SnO2 (P3121), (0001) surface, 10.4 Å film by r2SCAN → E_vac − E_VBM 7.65 eV; vs measured: SnO2 (P42/mnm): ionisation energy = 8.6 eV